Simulation summary

At the detailed balance with unit sticking on optB88-vdW//rev-vdW-DF2 level, SiH₃N(C(CH₃)(NCH(CH₃)₂))(CH(CH₃)₂)* on Co(0001) (remark: the same calculation in rev-vdW-DF2 missed its lab check on binding energies; some starts fell apart, so it may be short-lived) shows a log10 of the desorption rate constant in s⁻¹ (200 °C) of 10.4, a log10 of the desorption rate constant in s⁻¹ (300 °C) of 11.6 and a log10 of the desorption rate constant in s⁻¹ (400 °C) of 12.5.

At the detailed balance with unit sticking on r2SCAN+rVV10//rev-vdW-DF2 level, Al(CH3CH(CH2)CH3)2(N(CH3)2) adsorbed on Al-terminated Al3Ta(110) (remark: the same calculation in rev-vdW-DF2 missed its lab check on binding energies) shows a log10 of the desorption rate constant in s⁻¹ (200 °C) of -3.7, a log10 of the desorption rate constant in s⁻¹ (300 °C) of 0.4 and a log10 of the desorption rate constant in s⁻¹ (400 °C) of 3.3.

According to detailed balance with unit sticking on r2SCAN+rVV10//rev-vdW-DF2, I2 on the Ni/Si-terminated (111) surface of NiSi (remark: the same calculation in rev-vdW-DF2 missed its lab check on binding energies; some starts fell apart, so it may be short-lived) has a log10 of the desorption rate constant in s⁻¹ (200 °C) of 4.7, a log10 of the desorption rate constant in s⁻¹ (300 °C) of 6.5 and a log10 of the desorption rate constant in s⁻¹ (400 °C) of 7.7.

At the detailed balance with unit sticking on r2SCAN+rVV10//rev-vdW-DF2 level, HCl adsorbed on Rh(111) (remark: the same calculation in rev-vdW-DF2 missed its lab check on binding energies; the slab's lower magnetic state isn't used) shows a log10 of the desorption rate constant in s⁻¹ (200 °C) of 9.4, a log10 of the desorption rate constant in s⁻¹ (300 °C) of 10.0 and a log10 of the desorption rate constant in s⁻¹ (400 °C) of 10.5.

At the detailed balance with unit sticking on RPBE//rev-vdW-DF2 level, CH3NCCH2 adsorbed on Al/Sc-terminated Al3Sc(111) (remark: the same calculation in rev-vdW-DF2 missed its lab check on binding energies) shows a log10 of the desorption rate constant in s⁻¹ (200 °C) of 4.5, a log10 of the desorption rate constant in s⁻¹ (300 °C) of 7.0 and a log10 of the desorption rate constant in s⁻¹ (400 °C) of 8.7.

According to detailed balance with unit sticking on RPBE//rev-vdW-DF2, WCl₃* on W(110) (remark: the same calculation in rev-vdW-DF2 missed its lab check on binding energies; some starts fell apart, so it may be short-lived) has a log10 of the desorption rate constant in s⁻¹ (200 °C) of -25.8, a log10 of the desorption rate constant in s⁻¹ (300 °C) of -18.1 and a log10 of the desorption rate constant in s⁻¹ (400 °C) of -12.8.

At the detailed balance with unit sticking on r2SCAN+rVV10//rev-vdW-DF2 level, CH3OH adsorbed on Si-terminated NbSi2(10-12) (remark: the same calculation in rev-vdW-DF2 missed its lab check on binding energies) shows a log10 of the desorption rate constant in s⁻¹ (200 °C) of 9.6, a log10 of the desorption rate constant in s⁻¹ (300 °C) of 10.6 and a log10 of the desorption rate constant in s⁻¹ (400 °C) of 11.4.

According to detailed balance with unit sticking on optB88-vdW//rev-vdW-DF2, Al(CH3)F2 adsorbed on Mo(110) (remark: the same calculation in rev-vdW-DF2 missed its lab check on binding energies; some starts fell apart, so it may be short-lived) has a log10 of the desorption rate constant in s⁻¹ (200 °C) of -2.0, a log10 of the desorption rate constant in s⁻¹ (300 °C) of 1.3 and a log10 of the desorption rate constant in s⁻¹ (400 °C) of 3.5.

According to detailed balance with unit sticking on rev-vdW-DF2, Al(CH3CH(CH2)CH3)2(N(CH3)2) adsorbed on Al-terminated Al3Ti(110) (remark: this method missed its lab check on binding energies) has a log10 of the desorption rate constant in s⁻¹ (200 °C) of 0.2, a log10 of the desorption rate constant in s⁻¹ (300 °C) of 3.5 and a log10 of the desorption rate constant in s⁻¹ (400 °C) of 5.8.

According to detailed balance with unit sticking on rev-vdW-DF2, SiH3CH3 adsorbed on Si/Ti-terminated Ti5Si3(0001) (remark: this method missed its lab check on binding energies; the program warned about an electronic state) has a log10 of the desorption rate constant in s⁻¹ (200 °C) of -9.1, a log10 of the desorption rate constant in s⁻¹ (300 °C) of -4.6 and a log10 of the desorption rate constant in s⁻¹ (400 °C) of -1.4.

According to detailed balance with unit sticking on r2SCAN+rVV10//rev-vdW-DF2, Al(CH3CH(CH2)CH3)2I adsorbed on Al-terminated θ-CuAl2(001) (remark: the same calculation in rev-vdW-DF2 missed its lab check on binding energies) has a log10 of the desorption rate constant in s⁻¹ (200 °C) of 0.5, a log10 of the desorption rate constant in s⁻¹ (300 °C) of 3.6 and a log10 of the desorption rate constant in s⁻¹ (400 °C) of 5.7.

According to detailed balance with unit sticking on rev-vdW-DF2, CpH adsorbed on Si-terminated IrSi(011) (axes b < a < c) (remark: this method missed its lab check on binding energies) has a log10 of the desorption rate constant in s⁻¹ (200 °C) of -0.7, a log10 of the desorption rate constant in s⁻¹ (300 °C) of 2.7 and a log10 of the desorption rate constant in s⁻¹ (400 °C) of 5.0.

According to detailed balance with unit sticking on rev-vdW-DF2, Ni(CH2CHCH2)Cp adsorbed on Ni-terminated δ-Ni2Si(100) (axes b < a < c) (remark: this method missed its lab check on binding energies) has a log10 of the desorption rate constant in s⁻¹ (200 °C) of -15.7, a log10 of the desorption rate constant in s⁻¹ (300 °C) of -9.7 and a log10 of the desorption rate constant in s⁻¹ (400 °C) of -5.5.

At the detailed balance with unit sticking on optB88-vdW//rev-vdW-DF2 level, AlClI₂ on the Al/Co-terminated (110) surface of CoAl (remark: the same calculation in rev-vdW-DF2 missed its lab check on binding energies; an adsorbate has partly split; some starts fell apart, so it may be short-lived) shows a log10 of the desorption rate constant in s⁻¹ (200 °C) of -17.0, a log10 of the desorption rate constant in s⁻¹ (300 °C) of -11.0 and a log10 of the desorption rate constant in s⁻¹ (400 °C) of -6.8.

According to detailed balance with unit sticking on r2SCAN+rVV10//rev-vdW-DF2, surface-bound HF on silicon-terminated C54-TiSi₂(111) (remark: the same calculation in rev-vdW-DF2 missed its lab check on binding energies) has a log10 of the desorption rate constant in s⁻¹ (200 °C) of 11.7, a log10 of the desorption rate constant in s⁻¹ (300 °C) of 11.9 and a log10 of the desorption rate constant in s⁻¹ (400 °C) of 12.1.

At the detailed balance with unit sticking on optB88-vdW//rev-vdW-DF2 level, SiCl4 adsorbed on Si-terminated hexagonal MoSi2(10-11) (remark: the same calculation in rev-vdW-DF2 missed its lab check on binding energies) shows a log10 of the desorption rate constant in s⁻¹ (200 °C) of 10.6, a log10 of the desorption rate constant in s⁻¹ (300 °C) of 11.4 and a log10 of the desorption rate constant in s⁻¹ (400 °C) of 11.9.

At the detailed balance with unit sticking on rev-vdW-DF2 level, HCHO adsorbed on Sc/Si-terminated ScSi(010) (axes c < a < b) (remark: this method missed its lab check on binding energies) shows a log10 of the desorption rate constant in s⁻¹ (200 °C) of -5.6, a log10 of the desorption rate constant in s⁻¹ (300 °C) of -1.7 and a log10 of the desorption rate constant in s⁻¹ (400 °C) of 1.0.

At the detailed balance with unit sticking on rev-vdW-DF2 level, adsorbed Al(N(CH₃)₂)2Br on the Al-terminated (110) surface of γ-TiAl (remark: this method missed its lab check on binding energies) shows a log10 of the desorption rate constant in s⁻¹ (200 °C) of -9.8, a log10 of the desorption rate constant in s⁻¹ (300 °C) of -4.7 and a log10 of the desorption rate constant in s⁻¹ (400 °C) of -1.1.

At the detailed balance with unit sticking on optB88-vdW//rev-vdW-DF2 level, surface-bound SiCl₃CH₃ on PtSi (011) in the b < a < c axis setting, Si-terminated (remark: the same calculation in rev-vdW-DF2 missed its lab check on binding energies) shows a log10 of the desorption rate constant in s⁻¹ (200 °C) of 11.1, a log10 of the desorption rate constant in s⁻¹ (300 °C) of 11.8 and a log10 of the desorption rate constant in s⁻¹ (400 °C) of 12.4.

According to detailed balance with unit sticking on rev-vdW-DF2, Cu(acac)2/Cu(111) (acac: acetylacetonate) (remark: this method missed its lab check on binding energies) has a log10 of the desorption rate constant in s⁻¹ (200 °C) of 1.6, a log10 of the desorption rate constant in s⁻¹ (300 °C) of 4.4 and a log10 of the desorption rate constant in s⁻¹ (400 °C) of 6.4.

According to detailed balance with unit sticking on rev-vdW-DF2, an atomic I adsorbate on the Si-terminated HfSi(210) slab (bulk lattice parameters b < c < a) (remark: this method missed its lab check on binding energies) has a log10 of the desorption rate constant in s⁻¹ (200 °C) of -16.9, a log10 of the desorption rate constant in s⁻¹ (300 °C) of -11.6 and a log10 of the desorption rate constant in s⁻¹ (400 °C) of -7.8.

At the detailed balance with unit sticking on r2SCAN+rVV10//rev-vdW-DF2 level, SiH₄/TaSi₂(101̄2) (Si-terminated) (remark: the same calculation in rev-vdW-DF2 missed its lab check on binding energies; some starts fell apart, so it may be short-lived) shows a log10 of the desorption rate constant in s⁻¹ (200 °C) of 6.9, a log10 of the desorption rate constant in s⁻¹ (300 °C) of 8.5 and a log10 of the desorption rate constant in s⁻¹ (400 °C) of 9.6.

According to detailed balance with unit sticking on r2SCAN+rVV10//rev-vdW-DF2, adsorbed WOI₂ on Si-terminated tetragonal WSi₂(112) (remark: the same calculation in rev-vdW-DF2 missed its lab check on binding energies; the surface itself rearranges; some starts fell apart, so it may be short-lived) has a log10 of the desorption rate constant in s⁻¹ (200 °C) of -31.6, a log10 of the desorption rate constant in s⁻¹ (300 °C) of -22.7 and a log10 of the desorption rate constant in s⁻¹ (400 °C) of -16.5.

At the detailed balance with unit sticking on rev-vdW-DF2 level, NO on the Co/Si-terminated (110) surface of CoSi₂ (remark: this method missed its lab check on binding energies) shows a log10 of the desorption rate constant in s⁻¹ (200 °C) of -6.2, a log10 of the desorption rate constant in s⁻¹ (300 °C) of -2.4 and a log10 of the desorption rate constant in s⁻¹ (400 °C) of 0.3.

According to detailed balance with unit sticking on rev-vdW-DF2, HN(CH₃)₂/ε-TaN(101̄1) (N-terminated surface) (remark: this method missed its lab check on binding energies) has a log10 of the desorption rate constant in s⁻¹ (200 °C) of -2.6, a log10 of the desorption rate constant in s⁻¹ (300 °C) of 0.8 and a log10 of the desorption rate constant in s⁻¹ (400 °C) of 3.1.

At the detailed balance with unit sticking on optB88-vdW//rev-vdW-DF2 level, cyclopentadiene adsorbed on Ru(0001) (remark: the same calculation in rev-vdW-DF2 missed its lab check on binding energies) shows a log10 of the desorption rate constant in s⁻¹ (200 °C) of -5.5, a log10 of the desorption rate constant in s⁻¹ (300 °C) of -1.5 and a log10 of the desorption rate constant in s⁻¹ (400 °C) of 1.3.

At the detailed balance with unit sticking on r2SCAN+rVV10//rev-vdW-DF2 level, N2O adsorbed on Pt(111) (remark: the same calculation in rev-vdW-DF2 missed its lab check on binding energies) shows a log10 of the desorption rate constant in s⁻¹ (200 °C) of 11.8, a log10 of the desorption rate constant in s⁻¹ (300 °C) of 12.3 and a log10 of the desorption rate constant in s⁻¹ (400 °C) of 12.6.

At the detailed balance with unit sticking on r2SCAN+rVV10//rev-vdW-DF2 level, RuO₄ adsorbed on CsCl-type RuSi(110) with Ru/Si termination (remark: the same calculation in rev-vdW-DF2 missed its lab check on binding energies) shows a log10 of the desorption rate constant in s⁻¹ (200 °C) of -39.9, a log10 of the desorption rate constant in s⁻¹ (300 °C) of -29.9 and a log10 of the desorption rate constant in s⁻¹ (400 °C) of -22.9.

According to detailed balance with unit sticking on optB88-vdW//rev-vdW-DF2, Mo(CO)₆* on the Mo/N-terminated β-Mo₂N(001) surface (remark: the same calculation in rev-vdW-DF2 missed its lab check on binding energies) has a log10 of the desorption rate constant in s⁻¹ (200 °C) of -17.2, a log10 of the desorption rate constant in s⁻¹ (300 °C) of -10.8 and a log10 of the desorption rate constant in s⁻¹ (400 °C) of -6.3.

According to detailed balance with unit sticking on rev-vdW-DF2, PH₃* on Ir(111) (remark: this method missed its lab check on binding energies; some starts fell apart, so it may be short-lived) has a log10 of the desorption rate constant in s⁻¹ (200 °C) of -3.6, a log10 of the desorption rate constant in s⁻¹ (300 °C) of -0.3 and a log10 of the desorption rate constant in s⁻¹ (400 °C) of 1.9.

At the detailed balance with unit sticking on rev-vdW-DF2 level, Al(CH3CH(CH2)CH3)2(EtCp) adsorbed on Al/Ni-terminated NiAl(110) (remark: this method missed its lab check on binding energies; some starts fell apart, so it may be short-lived) shows a log10 of the desorption rate constant in s⁻¹ (200 °C) of 6.2, a log10 of the desorption rate constant in s⁻¹ (300 °C) of 8.4 and a log10 of the desorption rate constant in s⁻¹ (400 °C) of 10.0.

At the detailed balance with unit sticking on r2SCAN+rVV10//rev-vdW-DF2 level, adsorbed [Al(CH₃CH(CH₂)CH₃)2(acac)] on the aluminum/iridium-terminated (110) surface of IrAl (acac: acetylacetonate) (remark: the same calculation in rev-vdW-DF2 missed its lab check on binding energies) shows a log10 of the desorption rate constant in s⁻¹ (200 °C) of -2.7, a log10 of the desorption rate constant in s⁻¹ (300 °C) of 1.6 and a log10 of the desorption rate constant in s⁻¹ (400 °C) of 4.6.